DFT results

Within r2SCAN on HSE06 geometries, a Ni-on-Mg substitution in B1 magnesium oxide (charge 0, spin 1, about Oh symmetry, nucleus: Mg with 6 O at 2.10 Å, 4.21 Å from the atom with the most spin, mean of 6 alike) is found to have a ²⁵Mg NQCC of 0.51 MHz and an atomic spin population (Voronoi partitioning) of 0.004 electrons.